Computed values

HSE06 gives matlockite-type barium chlorofluoride a calculated band gap of 6.8 eV.
r2SCANh gives Sc15Bi16LuO48 in R3, rhombohedral an energy of formation of -2.5 eV per atom.
a search for surface states (r2SCAN) predicts that MgSnP2 in I-42d (remark: may differ on a face or cut of like energy) has a calculated reach of empty surface states into the gap of 0.44 eV, a calculated reach of filled surface states into the gap of 0.00 eV and a calculated part of the gap that surface states fill of 0.44 eV.
HSE06 predicts that SnCd3K2P4 in Cm, monoclinic has a volume of 26 Å³ per atom.
r2SCANh predicts that Sr8Ta15PO48 in P1 has an energy of formation of -3.2 eV per atom.
r2SCAN gives Au4K3 in Cmcm, orthorhombic a volume of 29 Å³ per atom.
r2SCAN predicts that LuFe4Ge2 in Pnnm (no spin) has a density of 9.68 g/cm³, a cohesive energy of 4.31 eV/atom and a states at Fermi level of 1.578 per eV per atom.
r2SCAN+rVV10 gives TlBC4N4 in I41/a a density of 3.14 g/cm³, an energy above competing phases of 510 meV/atom and a cohesive energy of 5.65 eV/atom. Experimentally, it has a density of 2.895 g/cm³ (tetragonal, calculated from X-ray cell).